r2SCAN shifted to the HSE06 gap run on monoclinic Li₂O₂₅U₄W₄ (C2/c) finished: refractive index in the long-wavelength limit = 2.07, electronic dielectric constant = 4.28, n(589 nm) = 2.13, birefringence in the long-wavelength limit = 0.067, birefringence (λ = 589 nm) = 0.075, Vd = 23
r2SCAN+rVV10 shifted to the HSE06 gap run on triclinic C₁₀H₆CuN₆O₈ (P1̄) finished: refractive index at 589 nm in a direction 38° from the a axis = 1.59, refractive index at 589 nm in a direction 56° from the a axis = 1.81, refractive index at 41° from [001] at a wavelength of 589 nm = 1.88
r²SCAN run on tetragonal MgPt₂Sb₂Zr (I4̄2d) finished: electron density-of-states effective mass = 0.15 m₀, 300 K effective density of conduction-band states NC = 1.4e+18 per cm³, energy of the next conduction band above the lowest one = 0.40 eV, hole effective mass = 0.30 m₀, mdh* = 0.32 m₀, NV (300 K) = 4.6e+18 per cm³
r²SCAN run on monoclinic RhSTe (P2₁/c) finished: unscreened Drude plasma frequency ħω_p = 2.41 eV, minimum unscreened ħω_p over polarizations = 2.30 eV, energy of the lowest-lying plasmon = 20.59 eV, solar absorptance αs (opaque) = 52 %, light transmittance τv of a 10 nm layer = 24 %, energy width ΔE of the hyperbolic window = 0.00 eV
r²SCAN run on monoclinic Cr₂Li₃PuS₆ (C2/m) finished: average volume per atom = 17.6 Å³ per atom
r2SCAN+rVV10 run on monoclinic C₉H₁₁AlN₂ (C2/m) finished: calculated minimum direct band gap = 3.17 eV
r2SCAN+U run on orthorhombic B₃BiNiO₇ (Aem2) finished: bismuth 6s occupation number per atom = 1.8, band center ε_6s − E_VBM of occupied Bi states = -8.57 eV, bismuth 6p occupation number per atom = 1.3, band center ε_6p − E_VBM of occupied Bi states = -4.13 eV, nickel 3d occupation number per atom = 8.2, band center ε_3d − E_VBM of occupied Ni states = -2.31 eV
r²SCAN run on orthorhombic CaMg₂Rh (Pnma) finished: minimum magnesium–rhodium bond distance d_min = 2.72 Å, minimum calcium–rhodium bond distance d_min = 2.92 Å
r²SCAN run on WPd4Pt4 (I4/mmm) finished: shortest Pt–Pt distance = 2.69 Å, minimum tungsten–platinum bond distance d_min = 2.73 Å, minimum tungsten–palladium bond distance d_min = 2.74 Å
r²SCAN run on orthorhombic IrSn₆Sr₂ (Amm2) finished: minimum iridium–tin bond distance d_min = 2.60 Å, shortest Sn–Sn distance = 2.84 Å, minimum strontium–tin bond distance d_min = 3.43 Å
r²SCAN run on orthorhombic HfPt₄Sc₃ (Pmmm) finished: ε2 at 0.5 eV excluding the intraband (Drude) term = 54, ε2 at 0.75 eV excluding the intraband (Drude) term = 17, ε2 at 1 eV excluding the intraband (Drude) term = 11, ε2 at 1.25 eV excluding the intraband (Drude) term = 9.9, ε2 at 1.5 eV excluding the intraband (Drude) term = 8.0, ε2 at 2 eV excluding the intraband (Drude) term = 6.6
r2SCAN+rVV10 run on orthorhombic C₇H₇NO₄Se (P2₁2₁2₁) finished: energy above hull (E_hull) = 258 meV atom⁻¹, cohesive energy = 4.84 eV/atom, calculated density = 2.09 g/cm³